We ran HSE06 on the (110) facet of monoclinic Cu1 H2 K1 [C2/m] (8.3 Å thick layer) and found that its theoretical smallest direct gap is 2.917 eV.
When cubic Ag1 Cl6 Fr2 Sc1 [Fm-3m] is calculated with HSE06, the theoretical smallest direct gap is 5.164 eV and the hole mass (harmonic mean over directions) is 0.884 m_e.
When orthorhombic ordered Rb0.5Li0.5Cl [Cmcm] is calculated with HSE06, the theoretical smallest direct gap is 6.516 eV.
When Rb2Te5 [C2/m] is calculated with HSE06, the theoretical smallest direct gap is 1.337 eV.
We ran HSE06 on the (010) facet of monoclinic As1 Ga3 In1 N3 [Cm] (8.7 Å thick layer) and found that its theoretical smallest direct gap is 1.071 eV.
When the (11-20) facet of trigonal La1 O6 Pb1 Sb1 [P312] (10.9 Å thick layer) is calculated with HISS, the theoretical smallest direct gap is 3.968 eV.
We ran GGA-PBEsol on monoclinic Ga2 S1 Se1 Te1 [Cm] and found that its theoretical smallest direct gap is 0.624 eV.
We ran HSEsol on a freestanding sheet of monoclinic C3N2H4I [C2/m] (1L) and found that its theoretical smallest direct gap is 3.740 eV.
When the (010) facet of orthorhombic ordered BaSe0.5Te0.5 [Pmmn] (10.2 Å thick layer) is calculated with HSE06, the theoretical smallest direct gap is 2.448 eV.
When cubic As1 Pt1 Sb1 [P213] is calculated with GW (G0W0 from r²SCAN), the theoretical smallest direct gap is 0.960 eV.
When the (11-20) surface of RbAgF2 [R-3m] (12.3 Å film) is calculated with HSEsol+SOC, the theoretical smallest direct gap is 4.076 eV.
When orthorhombic S2 Te1 Zn3 [Imm2] is calculated with MS1, the theoretical smallest direct gap is 1.501 eV.
When the (110) facet of monoclinic As2 B1 Cs3 [C2/c] (13.5 Å thick layer) is calculated with HSE06, the theoretical smallest direct gap is 1.763 eV.
When the (11-20) facet of rhombohedral Bi1 Cu1 Sr1 [R3m] (9.1 Å thick layer) is calculated with HSE06, the theoretical smallest direct gap is 0.529 eV.
When the (010) facet of orthorhombic O8 Si1 Ti2 Zr1 [Cmmm] (9.7 Å thick layer) is calculated with HISS, the theoretical smallest direct gap is 3.518 eV.
We ran TASK on the (10-10) facet of trigonal ordered Pb2CdSe2.5Te0.5 [P-3m1] (7.4 Å thick layer) and found that its theoretical smallest direct gap is 1.611 eV.
We ran HSE06 on the (11-20) facet of trigonal Rb1 Sb2 Tl1 Zn2 [P-3m1] (9.0 Å thick layer) and found that its theoretical smallest direct gap is 1.111 eV.
We ran HSE06 on the (11-20) facet of trigonal Be2 Mg1 P2 [P-3m1] (5.4 Å thick layer) and found that its theoretical smallest direct gap is 1.596 eV.
When Cs2PdH4 [P42/mnm] is calculated with BEEF-vdW, the theoretical smallest direct gap is 2.881 eV.
We ran HSE06 on the (010) facet of monoclinic ordered Cd0.5Zn0.5S [Cm] (5.9 Å thick layer) and found that its theoretical smallest direct gap is 3.029 eV.
When the (010) facet of monoclinic Al1 Bi2 O6 Sc1 [P21/c] (11.2 Å thick layer) is calculated with HSE06, the theoretical smallest direct gap is 3.614 eV.
When the (001) facet of monoclinic Ge1 N2 Sr1 [P21/c] (10.5 Å thick layer) is calculated with HSE12s+SOC, the theoretical smallest direct gap is 2.553 eV.
When a freestanding sheet of monoclinic Mo1 Re1 S4 [Cm] (layer count 2) is calculated with HSE03, the theoretical smallest direct gap is 1.029 eV.
When the (100) facet of orthorhombic As1 Ba2 Bi1 Cd1 [Cmc21] (9.4 Å thick layer) is calculated with PBEsol+D3(BJ), the theoretical smallest direct gap is 0.300 eV.